We ran RPBE on Ti solute atom at the Σ3 (112) symmetric tilt grain boundary about [1-10] in fcc Cu (Γ = 1/0.63 atoms/nm²) (remark: the same calculation in r2SCAN missed its lab check) and found that its solute binding energy at the most stable site relative to a substitutional site in bulk Cu, negative if bound is -0.16 eV.